Computed values

Calculations on Cd<sub>2</sub>HgS<sub>2</sub>Te (P3m1) with Stillinger-Weber (force field) yield a single-crystal elastic constant C44 of 24.02 GPa, a Poisson's ratio from the Hill-averaged bulk and shear moduli of 0.298, a longitudinal wave speed c<sub>L</sub> in a polycrystal of 3.769 km/s, a polycrystalline shear wave velocity of 2.022 km/s and a Debye temperature Θ<sub>D</sub> from the average sound velocity of 222.4 K. With DFT-PBEsol, we obtain for NbZn<sub>2</sub> (P6/mmm) a Debye temperature Θ<sub>D</sub> from the average sound velocity of 462.6 K.